First-principles data

BEEF-vdW gives Rh substituting for Ir in Zr5Ir3 (P63/mcm) (1 in 12) (remark: doubtful: it includes the strain energy of another functional's geometry) a ΔE_sub of 0.36 eV. PET-OMat-S (machine-learned potential) gives In substituting for Cd in Cd2Zn3O5 (R-3m) (1 in 8) a ΔE_sub of -0.38 eV.